Simulation summary

| Formula | Symmetry | Case | Functional | Remark | Result |
|---|---|---|---|---|---|
| cubic C | Fd-3m, no. 227 | N–O defect pair (NC–OC), net charge +1 e | r²SCAN | such values missed their lab check | carbon 1s initial-state chemical shift in binding energy, referenced to the perfect lattice and averaged over the 3 atoms in the lower-valued of 2 distinct sets lying 2.0 Å from the centre of the defect 1.37 eV; carbon 1s initial-state chemical shift in binding energy, referenced to the perfect lattice and averaged over the 3 atoms in the higher-valued of 2 distinct sets lying 2.0 Å from the centre of the defect 2.74 eV; carbon 1s initial-state chemical shift in binding energy, referenced to the perfect lattice and averaged over the 2 atoms in the lower-valued of 2 distinct sets lying 2.6 Å from the centre of the defect 0.82 eV; carbon 1s initial-state chemical shift in binding energy, referenced to the perfect lattice and averaged over the 2 atoms in the higher-valued of 2 distinct sets lying 2.6 Å from the centre of the defect 1.10 eV; initial-state contribution to the C 1s XPS binding-energy shift from the pristine crystal, averaged over 3 atoms 3.2 Å from the defect centre 0.85 eV; initial-state contribution to the C 1s XPS binding-energy shift from the pristine crystal, averaged over 3 atoms 3.3 Å from the defect centre 0.35 eV |
| 4H-CSi | - | F–N defect pair (FC–NC), 4H polytype, charge state 0, at the C site with 4 Si neighbors at 1.89 Å and the C site with 4 Si neighbors at 1.88–1.90 Å | r²SCAN | such values missed their lab check | initial-state shift in C 1s core-electron binding energy (ΔCEBE) from its perfect-crystal value, for a single atom 4.4 Å from the defect center -0.13 eV; initial-state shift in C 1s core-electron binding energy (ΔCEBE) from its perfect-crystal value, for a single atom 4.5 Å from the defect center -0.18 eV; initial-state shift in C 1s core-electron binding energy (ΔCEBE) from its perfect-crystal value, for a single atom 4.6 Å from the defect center 0.32 eV |